Formula, Method, Remark, Result
single Fe adatom at an A step (with a square microfacet) of Ru(0001), transition-state theory on RPBE with PBEsol's prefactor, the same calculation in r2SCAN+rVV10 missed its lab check on barriers, terrace hopping rate per path at 25 °C 2.8e+08 s⁻¹; terrace hopping rate per path at 100 °C 1.8e+09 s⁻¹; terrace hopping rate per path at 250 °C 1.5e+10 s⁻¹; terrace hopping rate per path at 400 °C 4.9e+10 s⁻¹
a single Zn adatom at a B step (with a triangular microfacet) of Pd(111), transition-state theory on PBEsol, the same calculation in r2SCAN+rVV10 missed its lab check on barriers; the program warned about an electronic state, terrace hopping rate per path at 25 °C 1.7e+10 s⁻¹; terrace hopping rate per path at 100 °C 4.5e+10 s⁻¹
single Bi adatom at an A step (with a square microfacet) of Rh(111), transition-state theory on r2SCAN+rVV10 with PBEsol's prefactor, this method missed its lab check on barriers; the slab's magnetism may be an artefact, terrace hopping rate per path at 25 °C 6.8e+08 s⁻¹; terrace hopping rate per path at 100 °C 3.1e+09 s⁻¹; terrace hopping rate per path at 250 °C 1.8e+10 s⁻¹; terrace hopping rate per path at 400 °C 4.7e+10 s⁻¹